compound & space group & functional & remark & mixing energy relative to V$_2$NbMoTe$_8$ and V$_2$NbWTe$_8$ in the Pmm2 structure [meV atom⁻¹] \\
\hline
V$_4$Nb$_2$MoWTe$_{16}$ & Amm2 & HSE06 & doubtful: it includes the strain energy of another functional's geometry & 3.862 \\